{"compound": "tolbachite (CuCl2)", "system": "Au_Cu center, dopant: Au, 25%", "method": "vdW-DF-cx", "largest spin moment on one atom [μB]": 0.018}
{"compound": "Ni2MnIn", "space_group": "Fm-3m", "system": "(110) surface, 6.3 Å film", "method": "RPBE", "remark": "doubtful: it includes the strain energy of another functional's geometry", "surface energy [J/m2]": 1.27}
{"compound": "Ruddlesden–Popper Sr3Ti2O7", "space_group": "I4/mmm", "system": "neutral v_Sr center (12-fold site), 24-atom simulation cell", "method": "PBEsol+U", "remark": "doubtful: the moment doesn't fit the electron count, so bands are partly filled on this k-mesh", "net spin moment of the cell [μB]": 1.711, "largest spin moment on one atom [μB]": 0.367}
{"compound": "Ag", "space_group": "R-3m", "system": "(0001) face, d_slab = 7.3 Å", "method": "r²SCAN", "remark": "doubtful: it includes the strain energy of another functional's geometry", "surface energy [J/m2]": 0.94, "experimental value": "Ag (Fm-3m): mean surface energy = 1.14 J/m² (crystal-vapor)"}
{"compound": "Sr2ScNbO6", "space_group": "I4/m", "system": "neutral O vacancy (6-fold site), 30-atom cell", "method": "GGA-PBE", "mean outward shift of the defect site's first shell of neighbours [Å]": 0.032, "largest shift of a host atom [Å]": 0.049}
{"compound": "TiVO4 (titanium vanadium oxide)", "space_group": "Pmn2_1", "system": "(100) face, d_slab = 7.3 Å", "method": "GGA-PBE", "surface energy [J/m2]": 1.20}
{"compound": "Fe4CoNi2 intermetallic", "space_group": "R-3m", "method": "PET-OMat-S (machine-learned potential)", "energy of formation [eV/atom]": 0.02}
{"compound": "HfTiSi2 (hafnium titanium silicide)", "space_group": "Pmn2_1", "system": "(100) face, d_slab = 9.2 Å", "method": "PW91", "density of states within about 0.2 eV of the Fermi level [states/eV per atom]": 0.483}
{"compound": "TiPS3", "space_group": "R-3", "system": "sheet, 1 layer", "method": "PBE+D3(BJ)", "work function [eV]": 4.24}
{"compound": "Pt6SiGe3", "space_group": "C2/m", "method": "MACE-MPA-0 (machine-learned potential)", "volume [Å³/atom]": 16.1}
{"compound": "Ge5Si9", "space_group": "R3m", "method": "GGA-PBE", "remark": "doubtful", "calculated widest gap near the Fermi level [eV]": 0.419, "calculated gap between filled and empty levels [eV]": 0.419}
{"compound": "HfZrSi2O8", "space_group": "I-4m2", "system": "Bi substituting for Si (site 1 of 2), 1 in 6", "method": "RPBE", "net spin moment of the cell [μB]": 1, "largest spin moment on one atom [μB]": 0.290}
{"compound": "W2Mo intermetallic", "space_group": "C2/m", "system": "(110) face, d_slab = 9.0 Å", "method": "EAM (force field)", "surface energy [J/m2]": 2.84}
{"compound": "CuCrGe2O6", "space_group": "R3", "system": "Co substituting for Cr, 1 in 4", "method": "GGA-PBE", "net spin moment of the cell [μB]": 13, "largest spin moment on one atom [μB]": 2.521}
{"compound": "Fe2Co intermetallic", "space_group": "Fmmm", "method": "GGA-PBEsol", "remark": "doubtful", "density of states within about 0.2 eV of the Fermi level [states/eV per atom]": 0.795}
{"compound": "C54 TiSi2", "space_group": "Fddd", "system": "(001) face, d_slab = 8.5 Å", "method": "GGA-PBE", "density of states within about 0.2 eV of the Fermi level [states/eV per atom]": 0.763}
{"compound": "MgCd5S3Se3", "space_group": "Pm", "system": "neutral v_Se center (next to 4 Cd), 24-atom simulation cell", "method": "GGA-PBEsol", "mean outward shift of the defect site's first shell of neighbours [Å]": -0.283, "largest shift of a host atom [Å]": 0.708}
{"compound": "SnGeSe2", "system": "freestanding sheet", "method": "HSE06", "remark": "doubtful", "electron affinity [eV]": 3.45}
{"compound": "GaAl2SbAs2", "space_group": "I-4m2", "system": "(100) face, d_slab = 4.2 Å", "method": "RPBE", "ionization energy [eV]": 4.82}
{"compound": "NbWSe4 (niobium tungsten selenide)", "space_group": "P-6m2", "method": "r2SCAN+D3(BJ)", "density of states within about 0.4 eV of the Fermi level [states/eV per atom]": 0.376}
{"compound": "Al3In", "space_group": "I4/mmm", "method": "GGA-PBEsol", "remark": "doubtful: the k-mesh, or the interpolation on it, may be too coarse", "mean distance to the nearest neighbour [Å]": 2.926, "lattice constant a [Å]": 4.138, "lattice constant c [Å]": 8.704}
{"compound": "CdHgZnTe3 (cadmium mercury zinc telluride)", "space_group": "Imm2", "system": "(010) face, d_slab = 4.6 Å", "method": "LDA", "ionization energy [eV]": 5.48}
{"compound": "YLu2F9 (yttrium lutetium fluoride)", "space_group": "P-3m1", "system": "neutral v_F center (site 1 of 5), pure-element reservoirs, 36-atom supercell", "method": "SevenNet-0 (machine-learned potential)", "defect formation energy [eV]": 5.73}
{"compound": "Cu3S4 (copper sulfide)", "space_group": "Fd-3m", "method": "r²SCAN", "energy of formation [eV/atom]": -0.10}